First-principles data

Compound  Space group  Case  Functional  Remark  Vacuum work function [eV]
VGe2  P6222  (0001) surface, 10.9 Å film  r2SCAN  doubtful  4.32
HfPdAl  F-43m  (110) surface, 10.9 Å film  LDA  -  4.24
SnBi intermetallic  Cmce  (0 0 1) face, 6.5 Å film  r2SCAN  -  3.94
aluminum antimonide (AlSb)  -  (110)-oriented film, about 8 Å thick, with P for the outermost Sb  PBEsol+D3(BJ)  -  5.03